Simulation summary

DD-PBE0 on HSE06 geometries predicts that the (N_{O}–N_{O}) defect complex in α-quartz germanium oxide (space group P3121, no. 152) (charge -1, spin 1/2, about C1 symmetry, nucleus: Ge with 3 O at 1.74 to 1.76 Å and 1 N at 1.81 Å, 1.81 Å from the atom with the most spin) (remark: this charge is never the stable one; the isotropic part lacks core polarization) has an a_iso(⁷³Ge) of 23.0 MHz and an anisotropic ⁷³Ge hyperfine coupling constant b (A∥ = a + 2b) of -0.59 MHz.